r2SCAN+rVV10 run on tetragonal bismuth oxyiodide, (001) face finished: surface energy = 0.14 J/m^2
r2SCAN+rVV10 run on 3C-SiC (F-43m), (111) surface (remark: may be polar) finished: surface energy = 4.48 J/m^2; vs measured: SiC (phase not stated): mean surface energy 2.8 J/m² (ceramic)
DFT-r2SCAN run on tetragonal NaHf₄IrBi₂ (I4/mcm, No. 140), (110) face, another termination finished: surface energy = 0.63 J/m^2
DFT-PBE run on IrPtBe2 (Fm-3m), (311) surface finished: surface energy = 2.69 J/m^2
DFT-r2SCAN run on Hf2S (P63/mmc), (10-13) surface finished: surface energy = 1.54 J/m^2
DFT-PBE run on hexagonal BaAu (P6₃/mmc, No. 194), (10-10) face (remark: perhaps lowered by a distortion) finished: surface energy = 0.42 J/m^2
r2SCAN+rVV10 run on TlF (Pbcm), (210) surface finished: surface energy = 0.27 J/m^2
DFT-r2SCAN run on orthorhombic CrIr (Pmma, No. 51), (011) face, nonmagnetic calculation finished: surface energy = 2.97 J/m^2
r2SCAN+rVV10 run on trigonal Li₄Sc₅Po₆Te₄ (P-3m1, No. 164), (0001) face finished: surface energy = 0.17 J/m^2
r2SCAN+rVV10 run on tetragonal Sr₁₂O₁₁ (P4/mmm, No. 123), (001) face, another termination finished: surface energy = 0.70 J/m^2
DFT-r2SCAN run on orthorhombic Ca₃Si₄ (Imma, No. 74), (114) face finished: surface energy = 0.70 J/m^2
r2SCAN+rVV10 run on trigonal SrZrTeO₆ (P312, No. 149), (0001) face finished: surface energy = 0.91 J/m^2